Simulation summary

Task: estimate the EAM (force field) result for Ag₂CuAl₂ (space group C2/m).
Answer: volume 15.9 Å³/atom